DFT (PBEsol) predicts that a neutral Tl vacancy in Rb2NaTlF6 (Fm-3m) (40-atom cell) (remark: doubtful: the cell's symmetry or starting geometry may have kept it from a lower structure) has a M_tot per cell of 3 Bohr magnetons and a largest single-site spin moment (m_max) of 0.366 Bohr magnetons. HISS predicts that the AlTi4GeN2 (11-20) surface (P-6m2, hexagonal) (film 6.0 angstroms in thickness) has a vacuum work function of 3.45 eV. r²SCAN+D3(BJ)-ATM predicts that the Li2Rb3I5 (010) surface (Immm, orthorhombic) (film 9.1 angstroms in thickness) (remark: doubtful: the cells may differ in a second way, such as a distortion that only some of them made, so their differences needn't come from the stated change) has a γ_surf of 0.18 J/m². DFT (PBEsol) predicts that GaCoSc2 (Fm-3m, cubic) (remark: not the ground state) has an average DOS within approximately ±0.4 eV of the Fermi level of 0.656 states/eV per atom, a spin polarization P close to the Fermi level of 0.46 % and a largest single-site spin moment (m_max) of 0.338 Bohr magnetons.